Computed values

| compound | symmetry | functional | remark | result |
|---|---|---|---|---|
| In2 P3 S3 Tl3 | Pmm2, No. 25 | PBEsol+D3(BJ) | doubtful: it includes the strain energy of another functional's geometry | enthalpy of formation -0.1 eV per atom |
| CsLaO2 | R-3m | GGA-PBEsol | - | lowest zone-center optical phonon frequency (negative if imaginary) 43.46 cm⁻¹; average high-frequency dielectric constant 4.165; average κL at room temperature 3.366 W/m·K; lattice contribution to the thermal conductivity normal to the c axis at room temperature 4.110 W/m·K; c-axis phonon thermal conductivity κph at room temperature 1.877 W/m·K; orientation-averaged phonon thermal conductivity at room temperature for isotopically pure material 3.366 W/m·K |